With DFT (r2SCAN), we obtain for ordered Ge0.125Si0.875O2 (Immm, No. 71) a cell volume per atom of 8 Å³ per atom.

Calculations on PbBi4S7 (Cm) with r2SCAN+rVV10 yield a cell volume per atom of 26 Å³ per atom.

With DFT (r2SCAN), we obtain for Hf2Ta2VAlC4 (P6_3/mmc, No. 194) a cell volume per atom of 13 Å³ per atom.

Calculations on BaCu10P4 (C2/m) with DFT (r2SCAN) yield a cell volume per atom of 14 Å³ per atom.